[rev-vdW-DF2] Pd substituting for one Si atom in the first atomic plane of the Si-terminated (021) surface of TiSi2 in the C49 structure, lattice parameters a < c < b (remark: the real surface would probably be partly covered by its own adatoms; metastable, as the impurity lies lower away from the site): height of Pd above the clean surface's top atoms = 0.13 Å, displacement of Pd from the lattice site = 0.67 Å, distance from Pd to the nearest Si = 2.45 Å, distance from Pd to the nearest Ti = 2.59 Å, Bader charge of Pd = -0.66 e, largest displacement of a host atom = 0.16 Å